Formula	Functional	Remark	Result
largely disordered Al electrode on a-ZrO2, with 4.5 interfacial O atoms per nm²	r²SCAN	a learned potential made the glass	work function of the separated electrode 4.433 eV
crystalline NbAlC2 electrode on a-Al2O3	r²SCAN	a learned potential made the glass	work function of the separated electrode 4.318 eV; rigid work of separation 2.808 J/m^2
AlMg electrode on a-HfO2	r²SCAN	a learned potential made the glass	work function of the separated electrode 3.618 eV; rigid work of separation 2.122 J/m^2
AuCr on amorphous Al2O3	r²SCAN	a learned potential made the glass	work function of the separated electrode 4.470 eV; rigid work of separation 1.057 J/m^2
crystalline Hf3AlC4 electrode on a-ZrO2, with 2 interfacial O atoms per nm²	r²SCAN	a learned potential made the glass	work function of the separated electrode 4.678 eV; rigid work of separation 4.599 J/m^2
Ir3Sb electrode on a-ZrO2	r²SCAN	a learned potential made the glass	work function of the separated electrode 4.482 eV; rigid work of separation 0.203 J/m^2
Mn3Pt electrode on a-Al2O3	r²SCAN	a learned potential made the glass	work function of the separated electrode 4.525 eV; rigid work of separation 1.778 J/m^2
crystalline W3Al on amorphous ZrO2 with 4.5 O/nm² between them	r²SCAN	a learned potential made the glass	work function of the separated electrode 5.004 eV; rigid work of separation 2.319 J/m^2
crystalline Cu3Mo electrode on a-Al2O3, with 2 interfacial O atoms per nm²	r²SCAN	a learned potential made the glass	work function of the separated electrode 5.178 eV; rigid work of separation 2.002 J/m^2
LaTc electrode on a-Al2O3	r²SCAN	a learned potential made the glass	work function of the separated electrode 2.609 eV; rigid work of separation 2.174 J/m^2
largely disordered HfNi electrode on a-ZrO2, with 7 interfacial O atoms per nm²	r²SCAN	a learned potential made the glass	work function of the separated electrode 4.082 eV
crystalline Cr3Hf electrode on a-ZrO2, with 4.5 interfacial O atoms per nm²	r²SCAN	a learned potential made the glass	work function of the separated electrode 4.009 eV; rigid work of separation 3.779 J/m^2
crystalline TiZrC2 on amorphous HfO2 with 4.5 O/nm² between them	r²SCAN	a learned potential made the glass	work function of the separated electrode 4.779 eV
crystalline TiZrN2 on amorphous ZrO2	r²SCAN	a learned potential made the glass	work function of the separated electrode 2.534 eV; rigid work of separation 2.209 J/m^2
largely disordered BeIr electrode on a-Al2O3, with 7 interfacial O atoms per nm²	r²SCAN	a learned potential made the glass	work function of the separated electrode 4.446 eV
Tc3Os electrode on a-Al2O3	r²SCAN	a learned potential made the glass	work function of the separated electrode 4.247 eV; rigid work of separation 2.107 J/m^2